Simulation summary

Calculations on the 197Au Mössbauer spectrum of SrAu4Cd2 (I4/mmm) with DFT (r2SCAN) yield an electric quadrupole splitting at the gold nucleus of 1.32 mm/s, a principal EFG component V_zz at the Au site of 11.1 ×10²¹ V/m² and a gold electric field gradient (EFG) asymmetry parameter of 0.88.
With r2SCAN+rVV10, we obtain for the 197Au Mössbauer spectrum of RbAuNpTe3 (Cmcm) an electric quadrupole splitting at the gold nucleus of -0.60 mm/s, a principal EFG component V_zz at the Au site of -5.67 ×10²¹ V/m² and a gold electric field gradient (EFG) asymmetry parameter of 0.10.
With DFT (r2SCAN), we obtain for the 193Ir Mössbauer spectrum of Mg3RhIr2In3 (P-62m) an electric quadrupole splitting at the iridium nucleus of -0.16 mm/s, a principal EFG component V_zz at the Ir site of -1.02 ×10²¹ V/m² and an iridium electric field gradient (EFG) asymmetry parameter of 0.00.
Calculations on the 193Ir Mössbauer spectrum of W3Ir2N (P4_132) with DFT (r2SCAN) yield an electric quadrupole splitting at the iridium nucleus of 0.56 mm/s, a principal EFG component V_zz at the Ir site of 3.64 ×10²¹ V/m² and an iridium electric field gradient (EFG) asymmetry parameter of 0.00.
Calculations on the 193Ir Mössbauer spectrum of Ti2Rh5Ir (Amm2) with DFT (r2SCAN) yield an electric quadrupole splitting at the iridium nucleus of -0.83 mm/s, a principal EFG component V_zz at the Ir site of -5.32 ×10²¹ V/m² and an iridium electric field gradient (EFG) asymmetry parameter of 0.24.
With DFT (r2SCAN), we obtain for the 197Au Mössbauer spectrum of PdCu2Au (Pmmn) an electric quadrupole splitting at the gold nucleus of -0.54 mm/s, a principal EFG component V_zz at the Au site of -5.11 ×10²¹ V/m² and a gold electric field gradient (EFG) asymmetry parameter of 0.19.
Calculations on the 197Au Mössbauer spectrum of Pd15AuBi4 (P4/mmm) with DFT (r2SCAN) yield an electric quadrupole splitting at the gold nucleus of 0.38 mm/s, a principal EFG component V_zz at the Au site of 3.55 ×10²¹ V/m² and a gold electric field gradient (EFG) asymmetry parameter of 0.00.
With DFT (r2SCAN), we obtain for the 197Au Mössbauer spectrum of Hf2AuSi2 (P4/mbm) an electric quadrupole splitting at the gold nucleus of -0.66 mm/s, a principal EFG component V_zz at the Au site of -6.20 ×10²¹ V/m² and a gold electric field gradient (EFG) asymmetry parameter of 0.00.
With DFT (r2SCAN), we obtain for the 193Ir Mössbauer spectrum of YIr3Zn2 (P6/mmm) an electric quadrupole splitting at the iridium nucleus of -4.11 mm/s, a principal EFG component V_zz at the Ir site of -25.8 ×10²¹ V/m² and an iridium electric field gradient (EFG) asymmetry parameter of 0.45.
With DFT (r2SCAN), we obtain for the 197Au Mössbauer spectrum of Sc3AuGa5 (P-62m) an electric quadrupole splitting at the gold nucleus of -0.09 mm/s, a principal EFG component V_zz at the Au site of -0.89 ×10²¹ V/m² and a gold electric field gradient (EFG) asymmetry parameter of 0.00.
With DFT (r2SCAN), we obtain for the 197Au Mössbauer spectrum of Ca2AuZnSn2 (P-6m2) an electric quadrupole splitting at the gold nucleus of 3.36 mm/s, a principal EFG component V_zz at the Au site of 31.7 ×10²¹ V/m² and a gold electric field gradient (EFG) asymmetry parameter of 0.00.
With DFT (r2SCAN), we obtain for the 193Ir Mössbauer spectrum of TiTa2Ir (Ama2) an electric quadrupole splitting at the iridium nucleus of -0.70 mm/s, a principal EFG component V_zz at the Ir site of -4.07 ×10²¹ V/m² and an iridium electric field gradient (EFG) asymmetry parameter of 0.83.
With DFT (r2SCAN), we obtain for the 193Ir Mössbauer spectrum of Y3Mg3IrCuZn (P-6) an electric quadrupole splitting at the iridium nucleus of 4.31 mm/s, a principal EFG component V_zz at the Ir site of 27.9 ×10²¹ V/m² and an iridium electric field gradient (EFG) asymmetry parameter of 0.00.
Calculations on the 193Ir Mössbauer spectrum of Fr3LiIrO4 (C2/c) with DFT (r2SCAN) yield an electric quadrupole splitting at the iridium nucleus of 7.90 mm/s, a principal EFG component V_zz at the Ir site of 51.0 ×10²¹ V/m² and an iridium electric field gradient (EFG) asymmetry parameter of 0.14.
Calculations on the 197Au Mössbauer spectrum of Ba3Au2Sn7 (Cmmm) with DFT (r2SCAN) yield an electric quadrupole splitting at the gold nucleus of 0.33 mm/s, a principal EFG component V_zz at the Au site of 3.05 ×10²¹ V/m² and a gold electric field gradient (EFG) asymmetry parameter of 0.30.
Calculations on the 193Ir Mössbauer spectrum of IrV2S6 (P-1) with r2SCAN+rVV10 yield an electric quadrupole splitting at the iridium nucleus of 1.66 mm/s, a principal EFG component V_zz at the Ir site of 10.5 ×10²¹ V/m² and an iridium electric field gradient (EFG) asymmetry parameter of 0.38.
Calculations on the 197Au Mössbauer spectrum of Y2AuAl6Si4 (R-3m) with DFT (r2SCAN) yield an electric quadrupole splitting at the gold nucleus of 0.83 mm/s, a principal EFG component V_zz at the Au site of 7.85 ×10²¹ V/m² and a gold electric field gradient (EFG) asymmetry parameter of 0.00.
Calculations on the 193Ir Mössbauer spectrum of Mo2IrPd (Pmm2) with DFT (r2SCAN) yield an electric quadrupole splitting at the iridium nucleus of 0.62 mm/s, a principal EFG component V_zz at the Ir site of 3.96 ×10²¹ V/m² and an iridium electric field gradient (EFG) asymmetry parameter of 0.26.
Calculations on the 197Au Mössbauer spectrum of YAgAu2Ga2 (P-3m1) with DFT (r2SCAN) yield an electric quadrupole splitting at the gold nucleus of 1.70 mm/s, a principal EFG component V_zz at the Au site of 16.1 ×10²¹ V/m² and a gold electric field gradient (EFG) asymmetry parameter of 0.00.
With DFT (r2SCAN), we obtain for the 197Au Mössbauer spectrum of Mn2AuGe2 (Pmma) an electric quadrupole splitting at the gold nucleus of 2.10 mm/s, a principal EFG component V_zz at the Au site of 17.4 ×10²¹ V/m² and a gold electric field gradient (EFG) asymmetry parameter of 0.95.
With DFT (r2SCAN), we obtain for the 197Au Mössbauer spectrum of Sr2AuZn4Ga3 (P-4m2) an electric quadrupole splitting at the gold nucleus of 1.31 mm/s, a principal EFG component V_zz at the Au site of 12.3 ×10²¹ V/m² and a gold electric field gradient (EFG) asymmetry parameter of 0.00.
Calculations on the 197Au Mössbauer spectrum of BaAu3As3 (Pm-3n) with r2SCAN+rVV10 yield an electric quadrupole splitting at the gold nucleus of 0.73 mm/s, a principal EFG component V_zz at the Au site of 6.87 ×10²¹ V/m² and a gold electric field gradient (EFG) asymmetry parameter of 0.00.
With DFT (r2SCAN), we obtain for the 193Ir Mössbauer spectrum of Sc4IrCu2Al (R-3m) an electric quadrupole splitting at the iridium nucleus of 0.32 mm/s, a principal EFG component V_zz at the Ir site of 2.07 ×10²¹ V/m² and an iridium electric field gradient (EFG) asymmetry parameter of 0.00.
With DFT (r2SCAN), we obtain for the 197Au Mössbauer spectrum of La2PtAu (Amm2) an electric quadrupole splitting at the gold nucleus of 1.86 mm/s, a principal EFG component V_zz at the Au site of 17.3 ×10²¹ V/m² and a gold electric field gradient (EFG) asymmetry parameter of 0.28.
Calculations on the 193Ir Mössbauer spectrum of Ti3Ir2Sn3 (P-62m) with DFT (r2SCAN) yield an electric quadrupole splitting at the iridium nucleus of 0.03 mm/s, a principal EFG component V_zz at the Ir site of 0.186 ×10²¹ V/m² and an iridium electric field gradient (EFG) asymmetry parameter of 0.52.
Calculations on the 193Ir Mössbauer spectrum of Co3Ir (Pmmm) with DFT (r2SCAN) yield an electric quadrupole splitting at the iridium nucleus of -1.76 mm/s, a principal EFG component V_zz at the Ir site of -10.3 ×10²¹ V/m² and an iridium electric field gradient (EFG) asymmetry parameter of 0.81.
Calculations on the 193Ir Mössbauer spectrum of NaAg2IrBr8 (P-1) with r2SCAN+rVV10 yield an electric quadrupole splitting at the iridium nucleus of -1.62 mm/s, a principal EFG component V_zz at the Ir site of -10.4 ×10²¹ V/m² and an iridium electric field gradient (EFG) asymmetry parameter of 0.31.
With r2SCAN+rVV10, we obtain for the 193Ir Mössbauer spectrum of La12Co5Ir (C2/m) an electric quadrupole splitting at the iridium nucleus of -0.55 mm/s, a principal EFG component V_zz at the Ir site of -3.56 ×10²¹ V/m² and an iridium electric field gradient (EFG) asymmetry parameter of 0.05.
With DFT (r2SCAN), we obtain for the 193Ir Mössbauer spectrum of NiIr2Zn (C2/m) an electric quadrupole splitting at the iridium nucleus of 0.93 mm/s, a principal EFG component V_zz at the Ir site of 6.01 ×10²¹ V/m² and an iridium electric field gradient (EFG) asymmetry parameter of 0.02.
With DFT (r2SCAN), we obtain for the 197Au Mössbauer spectrum of La3Rh8Au (R-3m) an electric quadrupole splitting at the gold nucleus of -3.79 mm/s, a principal EFG component V_zz at the Au site of -35.7 ×10²¹ V/m² and a gold electric field gradient (EFG) asymmetry parameter of 0.00.
With r2SCAN+rVV10, we obtain for the 197Au Mössbauer spectrum of BaAu2SiTe4 (I-42m) an electric quadrupole splitting at the gold nucleus of 2.20 mm/s, a principal EFG component V_zz at the Au site of 20.8 ×10²¹ V/m² and a gold electric field gradient (EFG) asymmetry parameter of 0.00.
Calculations on the 197Au Mössbauer spectrum of Sc4Cu2AuAl (R-3m) with DFT (r2SCAN) yield an electric quadrupole splitting at the gold nucleus of 0.21 mm/s, a principal EFG component V_zz at the Au site of 2.01 ×10²¹ V/m² and a gold electric field gradient (EFG) asymmetry parameter of 0.00.